DFT results

Calculations on β1-Cu3Al (Fm-3m) with r2SCAN yield a shear modulus of 43.4 GPa, a Poisson ratio of 0.37, a density of 7.48 g/cm³, a hydrostatic bulk modulus of 152 GPa, a universal anisotropy index of 23 and a bulk over shear modulus of 3.51. With r2SCAN, we obtain for orthorhombic dinickel germanide (Ni2Ge) (Pmmn) a shear modulus of 58.1 GPa, a Young's modulus of 157 GPa, a Poisson ratio of 0.35, a density of 8.96 g/cm³, a hydrostatic bulk modulus of 165 GPa and a universal anisotropy index of 1.4. Calculations on cubic Li9NS3 (Pm-3m) with r2SCAN yield a shear modulus of 42.9 GPa, a Young's modulus of 100 GPa, a Poisson ratio of 0.17, a density of 1.74 g/cm³, a hydrostatic bulk modulus of 50.0 GPa and a universal anisotropy index of 0.10. Calculations on cubic barium calcium tungsten oxide (Ba2CaWO6) (Fm-3m) with r2SCAN yield a shear modulus of 70.8 GPa, a Young's modulus of 179 GPa, a Poisson ratio of 0.26, a density of 6.65 g/cm³, a hydrostatic bulk modulus of 125 GPa and a universal anisotropy index of 0.21.